First-principles data

Q: What does rVV10 give for Br6 Lu1 Sb1 in C2?
A: The bulk elastic modulus is 14 GPa.

Q: What does PET-OMat-S (machine-learned potential) give for Al2 Ga2 In1 N5 in I-4m2?
A: The bulk elastic modulus is 164 GPa.

Task: estimate the PET-MAD-S 1.6 (machine-learned potential) result for Lu1 N2 Sc1 in R3m.
Answer: bulk elastic modulus 180 GPa

Task: estimate the rVV10 result for TiWS2Te2 in P-6m2.
Answer: bulk elastic modulus 46 GPa

Task: estimate the vdW-DF2 result for CsSrCO3F in P-6m2.
Answer: bulk elastic modulus 45 GPa

Task: estimate the HSE06 hybrid DFT result for LaZn2P2 in I4/mmm.
Answer: bulk elastic modulus 82 GPa

Task: estimate the MACE-MPA-0 (machine-learned potential) result for Ag1 Hf1 in P2_1/m.
Answer: bulk elastic modulus 91 GPa

Measurements on HgTe (zincblende, F-43m) at ambient pressure find a bulk modulus of 42.3 GPa.
Task: estimate the DFT (PBEsol) result for HgTe in F-43m (at 2 GPa).
Answer: bulk elastic modulus 52 GPa

Q: What does DFT (PBEsol) give for Cu3 Ni1 Ti4 in P4mm?
A: The bulk elastic modulus is 152 GPa.

Q: What does MACE-MPA-0 (machine-learned potential) give for Al1 Mg1 Pt6 in P4/mmm?
A: The bulk elastic modulus is 195 GPa.

Q: What does MACE-MPA-0+D3(BJ) (machine-learned potential) give for As4 Rh4 S1 Se3 in Cm?
A: The bulk elastic modulus is 163 GPa.

Task: estimate the DFT (PBEsol) result for Al1 Na1 Si1 in P4/nmm.
Answer: bulk elastic modulus 42 GPa

Q: What does PET-OMAD-S (machine-learned potential) give for B1 Pb1 Sc3 in Pm-3m?
A: The bulk elastic modulus is 80 GPa.

Task: estimate the MACE-MPA-0 (machine-learned potential) result for NbGa in Cmcm.
Answer: bulk elastic modulus 173 GPa

Q: What does SevenNet-0 (machine-learned potential) give for Au1 Cu1 Sn1 in I4mm?
A: The bulk elastic modulus is 96 GPa.

Q: What does PET-OMAD-S (machine-learned potential) give for C2 Ca1 Ni1 in Amm2?
A: The bulk elastic modulus is 123 GPa.

Task: estimate the rVV10 result for Hf3 Se4 Te2 in C2/m.
Answer: bulk elastic modulus 31 GPa

Task: estimate the Stillinger-Weber (force field) result for Cd2 Se2 Te1 Zn1 in I-4m2.
Answer: bulk elastic modulus 52 GPa

Task: estimate the HSE06 hybrid DFT result for O6 Ra2 Te1 Zn1 in Fm-3m.
Answer: bulk elastic modulus 122 GPa

Task: estimate the HSE06 hybrid DFT result for Al2 Hf1 Pd1 in P4/mmm.
Answer: bulk elastic modulus 134 GPa

Task: estimate the vdW-DF3-opt2 result for Au1 Sb1 Sr2 in P4/mmm.
Answer: bulk elastic modulus 42 GPa

Task: estimate the PET-OMAD-S (machine-learned potential) result for Mg4GeSe4S in Cm.
Answer: bulk elastic modulus 65 GPa

Q: What does PET-OMAD-S (machine-learned potential) give for Mg2 Y1 in I4/mmm (remark: doubtful: it relaxed to a cell whose proportions differ from the given one's by over 8%)?
A: The bulk elastic modulus is 37 GPa.

Task: estimate the DFT (PBEsol) result for Ba1 Ga3 La2 in P4/mmm.
Answer: bulk elastic modulus 45 GPa

Q: What does PET-OMat-S (machine-learned potential) give for Bi2 Sr3 in R-3?
A: The bulk elastic modulus is 25 GPa.

Q: What does DFT (PBEsol) give for Au2 Cu1 Fr1 Se2 in C2/m?
A: The bulk elastic modulus is 15 GPa.

Task: estimate the DFT (PBEsol) result for Hf1 Ta5 Ti2 in I4/mmm.
Answer: bulk elastic modulus 167 GPa

Q: What does PET-OMAD-S (machine-learned potential) give for Al1 Ga1 In2 P3 Sb1 in Cm?
A: The bulk elastic modulus is 63 GPa.

Q: What does rVV10 give for S4 Se1 Zr1 in P2/m?
A: The bulk elastic modulus is 37 GPa.

Q: What does DFT (PBEsol) give for Al2 Cr1 Fe2 Re3 in Fmmm?
A: The bulk elastic modulus is 274 GPa.

Task: estimate the HSE06 hybrid DFT result for Al6 Cu1 Ti1 in Fm-3m.
Answer: bulk elastic modulus 107 GPa

Task: estimate the HSE06 hybrid DFT result for Hf1 Mg1 Zn1 in P4/nmm.
Answer: bulk elastic modulus 68 GPa